Q: What does r2SCAN give for tetragonal BiZrSi2O8 [I-4m2, no. 119] (remark: metallic, and in good metals electrons carry most of the heat)?
A: The B/G is 2.27, the longitudinal wave speed c_L is 7.16 km/s, the transverse elastic wave velocity v_t is 3.77 km/s, the mean sound speed is 4.21 km/s, the Debye temperature is 554 K and the κ_min is 1.6 W m⁻¹ K⁻¹.